Computed values

BiBaSbO<sub>6</sub> [P312]
functional: mBJ
calculated energy gap: 3.1 eV

C4H20B4Br2N2O6 [P-1], at 3 GPa
functional: HSE06+D3(BJ)
calculated energy gap: 5.0 eV

B8 BaO, biaxial ε<sub>∥</sub> = -2.4%, (11-20) plane
functional: DFT (PBEsol)
calculated energy gap: 2.4 eV
measured: unstrained BaO (Fm-3m): band gap 4.2 eV (single crystal)

Li2MoF6 [P312], -1% biaxial strain in the (0001) plane
functional: OFR2
calculated energy gap: 0.2 eV

intermetallic MnAl<sub>12</sub> [Im-3], under uniaxial strain of +1.5% in the [111] direction
functional: hybrid DFT (HSE06)
calculated energy gap: 0.0 eV

RuCoSi4 [R-3m]
functional: DFT (PBEsol)
calculated energy gap: 0.0 eV

Na<sub>2</sub>K<sub>2</sub>PoS [P4/nmm]
functional: hybrid DFT (HSE06)
calculated energy gap: 2.1 eV

Pb4MnSe2Te3 [I4mm]
functional: hybrid DFT (HSE06)
remark: not the ground state
calculated energy gap: 0.8 eV

Au2GaPb2 [Cmc21]
functional: HSEsol
calculated energy gap: 0.0 eV

cadmium mercury sulfide (CdHg<sub>3</sub>S<sub>4</sub>) [P-43m]
functional: hybrid DFT (HSE06)
calculated energy gap: 0.8 eV

LaBaS<sub>2</sub>H [P4/nmm], constrained to the BaLaS<sub>2</sub>F lattice
functional: DFT (r2SCAN)
calculated energy gap: 0.4 eV

GaSiO<sub>3</sub> [P-31m], +2.25% shear, axes [1-100] and [0001]
functional: GW (G0W0@HSE06)
calculated energy gap: 6.8 eV